First-principles data

r2SCAN gives Sn on Sb's site in AlSb [F-43m] (charge -1) a distance from Sn to Al (the 4 nearest Al) of 2.63 Å and a stretching force constant between Sn and Al (the 4 nearest Al) of 6.0 eV/Å².